Calculated properties

* Sn(NMe2)4 adsorbed on α-quartz SiO2(0001) with 9.7 geminal silanols per nm², molecular adsorption, coverage 0.70 nm⁻²: RPBE-D3//r2SCAN+rVV10 (remark: the same calculation in r2SCAN+rVV10 missed its lab check; at best metastable, as a reacted form is lower in r2SCAN+rVV10) adsorption energy E_ads (negative = exothermic) -0.88 eV